Simulation summary

Calculations on a surface O atom (bonded to 3 Al, and to Hf of the adsorbate; 1.8 Å below the adsorbate-free surface's top heavy atom) beside intact adsorbed HfF4 on amorphous Al2O3 with 7.2 OH per nm² (coverage 0.90 per nm²) with HSE06 ΔSCF on r²SCAN+rVV10 geometries (remark: its lab check passed, but had no case like this; one small patch, and a learned potential made the glass; the surface is metastable, as it has a lower form; a bond of the surface opens) yield an O 1s binding energy (referenced to the vacuum level of the adsorbate-free surface, calibrated to one measured line) of 536.02 eV and an oxygen 1s core-electron binding energy shift (ΔCEBE) from the same level in the substrate of 0.03 eV. Calculations on an O atom (in C2H6AlO3; bonded to O and C; accepting an H bond from O) of the adsorbed product of the step O-AlMe2* + O3 → O-AlMe(CH2-OOOH)* (earlier: AlMe3 monomer binds at O-H and loses Me as CH4) on OH-terminated α-cristobalite SiO2(101) bearing 4.9 single Si–OH groups per square nanometer (surface coverage 0.61 nm⁻²) with PBEsol ΔSCF on r²SCAN+rVV10 geometries (remark: its lab check passed, but had no case like this; the product may have lower forms) yield an O 1s binding energy (referenced to the vacuum level of the adsorbate-free surface, calibrated to one measured line) of 539.23 eV and an oxygen 1s core-electron binding energy shift (ΔCEBE) from the same level in the substrate of 1.29 eV.